According to r²SCAN+rVV10, SnBeK2Se4 (I-4) has a mean Bader charge (K) of 0.82 e, a mean Bader charge (Be) of 1.64 e, a mean Bader charge (Sn) of 1.23 e and a mean Bader charge (Se) of -1.12 e.
According to DFT-r2SCAN, PdNi3TiZrHfAs4 (Pm) has a mean Bader charge (Hf) of 1.71 e, a mean Bader charge (Zr) of 1.61 e, a mean Bader charge (Ti) of 1.43 e, a mean Bader charge (Ni) of -0.19 e, a mean Bader charge (Pd) of -0.59 e and a mean Bader charge (As) of -0.90 e.
According to DFT-r2SCAN, Ta2RhAl3 (P63/mmc) has a mean Bader charge (Ta) of 0.44 e and a mean Bader charge (Rh) of -3.53 e.
At the r²SCAN+rVV10 level, LuNaRb2Cl6 (Fm-3m) shows a mean Bader charge (Rb) of 0.90 e, a mean Bader charge (Na) of 0.88 e, a mean Bader charge (Lu) of 2.12 e and a mean Bader charge (Cl) of -0.80 e.
At the DFT-r2SCAN level, PtAgAu6 (P4/mmm) shows a mean Bader charge (Pt) of -0.12 e, a mean Bader charge (Ag) of 0.31 e and a mean Bader charge (Au) of -0.03 e.
According to DFT-r2SCAN, Al3Au4La2 (Cmce) has a mean Bader charge (La) of 1.52 e, a mean Bader charge (Au) of -1.82 e and a mean Bader charge (Al) of 1.41 e.
At the r²SCAN+rVV10 level, Ba4In6Bi7 (Im-3m) shows a mean Bader charge (Ba) of 1.24 e, a mean Bader charge (In) of -0.14 e and a mean Bader charge (Bi) of -0.59 e.
At the DFT-r2SCAN level, PdNi2Ti3 (P4/mmm) shows a mean Bader charge (Ti) of 1.29 e, a mean Bader charge (Ni) of -1.31 e and a mean Bader charge (Pd) of -1.27 e.